First-principles data

* TaNbRu2Co2Al2 [P-4m2], 1 + 1 superlattice: PBEsol+DMFT long-time d-shell moment in the paramagnet (maximum over sites) 0.595 μB, largest instantaneous d-shell moment m_inst 1.683 μB, ratio of the quasiparticle effective mass to the band mass 1.786
* D022 NbAl3 [I4/mmm]: PBEsol+DMFT long-time d-shell moment in the paramagnet (maximum over sites) 0.057 μB, largest instantaneous d-shell moment m_inst 1.700 μB, ratio of the quasiparticle effective mass to the band mass 1.086
* Ag2CuNiIn4 [P-6m2], 1 + 1 superlattice: PBEsol+DMFT long-time d-shell moment in the paramagnet (maximum over sites) 0.110 μB, largest instantaneous d-shell moment m_inst 0.980 μB, ratio of the quasiparticle effective mass to the band mass 1.203
* LaYMnRh2 [Pmmn], 2 + 2 superlattice: PBEsol+DMFT long-time d-shell moment in the paramagnet (maximum over sites) 3.856 μB, largest instantaneous d-shell moment m_inst 3.962 μB
* V2Ni3Pd3 [Pmmm], 1 + 1 superlattice: PBEsol+DMFT long-time d-shell moment in the paramagnet (maximum over sites) 0.958 μB, largest instantaneous d-shell moment m_inst 2.176 μB, ratio of the quasiparticle effective mass to the band mass 1.700
* RuPtCoNi2Al3 [R3m], 1 + 1 superlattice: PBEsol+DMFT long-time d-shell moment in the paramagnet (maximum over sites) 1.330 μB, largest instantaneous d-shell moment m_inst 1.768 μB, ratio of the quasiparticle effective mass to the band mass 3.178
* MnFe2Ge [P4/mmm]: PBEsol+DMFT long-time d-shell moment in the paramagnet (maximum over sites) 2.377 μB, largest instantaneous d-shell moment m_inst 2.870 μB
* Y2RuZnC [P4/mmm]: PBEsol+DMFT long-time d-shell moment in the paramagnet (maximum over sites) 0.015 μB, largest instantaneous d-shell moment m_inst 1.521 μB, ratio of the quasiparticle effective mass to the band mass 1.045
* LuScMn2Ru2Ge4 [C222]: PBEsol+DMFT long-time d-shell moment in the paramagnet (maximum over sites) 2.875 μB, largest instantaneous d-shell moment m_inst 3.176 μB
* TiSe [P-6m2]: PBEsol+DMFT long-time d-shell moment in the paramagnet (maximum over sites) 0.061 μB, largest instantaneous d-shell moment m_inst 1.618 μB, ratio of the quasiparticle effective mass to the band mass 1.233
* VWB4 [Pmmm], 1 + 1 superlattice: PBEsol+DMFT long-time d-shell moment in the paramagnet (maximum over sites) 0.272 μB, largest instantaneous d-shell moment m_inst 1.813 μB, ratio of the quasiparticle effective mass to the band mass 1.186
* LaCoBi2 [P4/nmm]: PBEsol+DMFT long-time d-shell moment in the paramagnet (maximum over sites) 0.816 μB, largest instantaneous d-shell moment m_inst 1.556 μB, ratio of the quasiparticle effective mass to the band mass 2.558
* CoPt3 [Pm-3m]: PBEsol+DMFT long-time d-shell moment in the paramagnet (maximum over sites) 1.669 μB, largest instantaneous d-shell moment m_inst 1.948 μB, ratio of the quasiparticle effective mass to the band mass 3.317
* TiCdMg2 [P4/mmm]: PBEsol+DMFT long-time d-shell moment in the paramagnet (maximum over sites) 1.194 μB, largest instantaneous d-shell moment m_inst 2.134 μB, ratio of the quasiparticle effective mass to the band mass 2.062
* MgCrN2 [P6_3/mmc]: PBEsol+DMFT long-time d-shell moment in the paramagnet (maximum over sites) 0.101 μB, largest instantaneous d-shell moment m_inst 1.833 μB
* CrZrTaC3 [Imm2]: PBEsol+DMFT long-time d-shell moment in the paramagnet (maximum over sites) 1.685 μB, largest instantaneous d-shell moment m_inst 2.428 μB
* Hf4Co2NiPt [P-1], 2 + 2 superlattice: PBEsol+DMFT long-time d-shell moment in the paramagnet (maximum over sites) 0.146 μB, largest instantaneous d-shell moment m_inst 1.424 μB, ratio of the quasiparticle effective mass to the band mass 1.115
* LiTaFeSn [F-43m]: PBEsol+DMFT long-time d-shell moment in the paramagnet (maximum over sites) 0.083 μB, largest instantaneous d-shell moment m_inst 1.707 μB